{"formula": "HgKNO₃Cl₂", "sg": "P6₃/mmc", "xc": "r²SCAN", "density [g/cm³]": 3.885, "mean distance to the nearest neighbour [Å]": 1.921, "lattice constant a [Å]": 5.627, "lattice constant c [Å]": 11.62, "mean distance from the K site to its 12 nearest neighbours [Å]": 3.408}
{"formula": "Al₃Co₄", "sg": "I4/mmm", "xc": "GGA-PBEsol", "density [g/cm³]": 6.382, "mean distance to the nearest neighbour [Å]": 2.422, "lattice constant a [Å]": 2.895, "lattice constant c [Å]": 19.67, "mean distance from the Co site to its 14 nearest neighbours [Å]": 2.628}
{"formula": "MgGeSbAs", "sg": "P1", "xc": "r²SCAN", "density [g/cm³]": 4.342, "mean distance to the nearest neighbour [Å]": 2.537, "lattice constant a [Å]": 7.492, "lattice constant b [Å]": 7.512, "lattice constant c [Å]": 8.465}
{"formula": "GaKSiS₄", "sg": "C2", "xc": "HSE06", "density [g/cm³]": 2.413, "mean distance to the nearest neighbour [Å]": 2.283, "lattice constant a [Å]": 9.226, "lattice constant b [Å]": 25.69, "lattice constant c [Å]": 6.496, "β of the conventional cell [°]": 134.7}